First-principles data

AgUCl4 (space group P3) by r2SCAN+rVV10 -> density 5.93 g/cm³, energy above competing phases 65 meV/atom, cohesive energy 4.18 eV/atom
Zr6Al2O (space group Fm-3m) by r2SCAN -> density 5.92 g/cm³, cohesive energy 5.78 eV/atom, states at Fermi level 0.16 per eV per atom